Computed values

Q: What does RPBE//rev-vdW-DF2 give for IrCl3 adsorbed on Ir(111) precovered with 7.8 CO per nm² (1.03 nm² cell) (remark: the same calculation in rev-vdW-DF2 missed its lab check on clean surfaces; the layer rearranges into a higher form than its reference, and a lower one may exist; it may split as it lands)?
A: The change in adsorption energy from the clean surface (positive if weaker) is 2.28 eV.

Q: What does r2SCAN+rVV10//rev-vdW-DF2 give for HCOO on Rh(111) in the presence of preadsorbed EtCp (1.9 ligands/nm²) (slab cell with a surface area of 1.57 nm²) (remark: the same calculation in rev-vdW-DF2 missed its lab check on clean surfaces; the slab's lower magnetic state isn't used; the clean surface's cell may differ in width)?
A: The change in adsorption energy from the clean surface (positive if weaker) is -0.03 eV.

Task: estimate the r2SCAN+rVV10//rev-vdW-DF2 result for CH3OH adsorbed on ethylbenzene-precovered Mo(321) (1.2 PhEt/nm²) (1.67 nm² cell, PhEt: ethylbenzene) (remark: the same calculation in rev-vdW-DF2 missed its lab check on clean surfaces; the clean surface's cell may differ in width).
Answer: change in adsorption energy from the clean surface (positive if weaker) 0.18 eV

Task: estimate the r2SCAN+rVV10//rev-vdW-DF2 result for Ni(dmap)2 adsorbed on Ni/Si-terminated NiSi(111) precovered with 2.6 N(CH3)2 per nm² (1.54 nm² cell, dmap: 1-dimethylamino-2-propoxide) (remark: the same calculation in rev-vdW-DF2 missed its lab check on clean surfaces; the layer rearranges into a higher form than its reference, and a lower one may exist; an adsorbed state may be short-lived).
Answer: change in adsorption energy from the clean surface (positive if weaker) 2.23 eV